According to LAK on r2SCAN geometries, a Zn atom (bonded to 3 O; to 4 O without the defect; 2.59 Å from the defect) at an O vacancy holding two H (charge +2; as one H on metal and a hydroxyl; the missing O was bonded to 2 Ga and 1 Zn; nearest metals Ga at 1.9 Å, Ga at 1.9 Å, Zn at 2.6 Å, In at 3.6 Å and Ga at 3.8 Å) in a-InGaZnO4 at a low density of 5.24 g/cm³ (remark: such values missed their lab check; a learned potential made the glass) has a ⁶⁷Zn quadrupole coupling C_Q (eQV_zz/h) of 54.1 MHz.

At the HSE06 on r2SCAN geometries level, a Zn atom (bonded to 4 O; 3.99 Å from the defect) at interstitial H (charge -1; as a hydroxyl; nearest metals In at 2.6 Å, In at 2.8 Å, Zn at 2.8 Å, In at 2.9 Å and Zn at 3.0 Å) in a-InGaZnO (In:Ga:Zn = 4:2:3) (remark: such values missed their lab check; a learned potential made the glass; it may ionize in a larger cell; metals trap two of the electrons, and in HSE06 such forms are almost never as stable as charge +1) shows a ⁶⁷Zn quadrupole coupling C_Q (eQV_zz/h) of -22.1 MHz.